formula & case & functional & remark & result \\
\hline
MoF$_{6}$ → MoF$_{5}$* + F* product state on amorphous HfO$_{2}$ with 6.7 OH/nm² (relaxed, with one surface O detached and bound to Mo) & reaction MoOF5* + H2 → MoHF5(OH)*, supercell area of 1.19 nm² & r²SCAN+rVV10 & not checked against measurements; one patch of a glass that a learned potential made; the precursor's own reaction is doubtful & activation barrier from the adsorbed state 1.98 eV; TS energy relative to separated reactants 1.90 eV; ΔE$_{r}$ for forming the adsorbed products from the non-interacting reactants 0.92 eV \\
amorphous Al$_{2}$O$_{3}$ with 7.2 OH/nm² & reaction O-H* + WF6 → O-WF5* + HF, supercell area of 1.11 nm² & HSE06-D3(BJ)//r²SCAN+rVV10 & r2SCAN+rVV10 missed its lab check on barriers; a higher saddle may lie on the way; one patch of a glass that a learned potential made; other bonds change too; the slab has a lower form & TS energy relative to separated reactants -0.70 eV \\